DFT results

r²SCAN+U run on HfMoO4 [C2/m], (110) surface, ending in O over Mo and, on the other side, ending in O over Hf finished: mean surface energy = 1.48 J/m², filled surface states above valence top = 0.37 eV, mean tensile surface stress averaged over directions = 1.1 N/m
r²SCAN+U run on Ga2VMoO6 (100) surface [C2/c, no. 15], terminated by Ga over O finished: mean surface energy = 1.40 J/m², filled surface states above valence top = 0.45 eV, empty surface states below conduction bottom = 0.23 eV, mean tensile surface stress averaged over directions = 0.9 N/m
r2SCAN run on L10 FePd (001) surface, terminated by Pd over Fe and, on the other side, terminated by Fe over Pd finished: mean surface energy = 2.06 J/m², mean tensile surface stress averaged over directions = 2.0 N/m
r2SCAN run on NiAuF (021) surface [Cmc21, no. 36], terminated by F over Ni and, on the other side, terminated by Au over Au and Ni finished: mean surface energy = 0.69 J/m², mean tensile surface stress averaged over directions = 0.7 N/m
r2SCAN run on B19 TiAu [Pmma], (101) surface, ending in Au over Au and, on the other side, ending in Ti over Ti finished: mean surface energy = 1.87 J/m², mean tensile surface stress averaged over directions = 0.8 N/m
r2SCAN run on TiCu3 (010) surface [Pmmn, no. 59], terminated by 2 Cu over TiCu and, on the other side, terminated by TiCu over 2 Cu finished: mean surface energy = 2.10 J/m², mean tensile surface stress averaged over directions = 1.1 N/m
r²SCAN+rVV10 run on Mg4Te3Se (001) surface [P-4m2, no. 115], terminated by a half layer of Mg over Se and, on the other side, terminated by a half layer of Mg over Te, Mg, Te, Mg and Te finished: mean surface energy = 0.71 J/m², filled surface states above valence top = 1.03 eV, mean tensile surface stress averaged over directions = -0.9 N/m
r2SCAN run on MnCoAl2 (001) surface [P4/mmm, no. 123], terminated by 2 Al over MnCo and, on the other side, terminated by MnCo over 2 Al finished: mean surface energy = 2.19 J/m², mean tensile surface stress averaged over directions = 1.2 N/m
r2SCAN run on Fe7Sn8 (100) surface [P2/m, no. 10], terminated by Sn over Fe and, on the other side, terminated by Fe over Sn finished: mean surface energy = 0.94 J/m², mean tensile surface stress averaged over directions = 1.0 N/m
r2SCAN run on TiIrPtAl [I-4m2], (001) surface, ending in TiAl over IrPt and, on the other side, ending in IrPt over TiAl finished: mean surface energy = 2.54 J/m², mean tensile surface stress averaged over directions = 1.3 N/m
r2SCAN run on GaAl2P3 (101) surface [Cc, no. 9], terminated by GaAl2P3 over GaAl2P3 finished: mean surface energy = 1.00 J/m², empty surface states below conduction bottom = 0.45 eV, mean tensile surface stress averaged over directions = 0.6 N/m
r2SCAN run on Zr5Ga2C3 (0001) surface [R-3m, no. 166], terminated by Zr over C and, on the other side, terminated by Ga over Zr and C finished: mean surface energy = 2.00 J/m², mean tensile surface stress averaged over directions = 1.7 N/m